Crystal; Space group; Method; Percent change of axes for 1 percent of volume (a); Percent change of axes for 1 percent of volume (b); Percent change of axes for 1 percent of volume (c)
TiGeSi; Cmcm, no. 63; r²SCAN; 0.25; 0.54; 0.21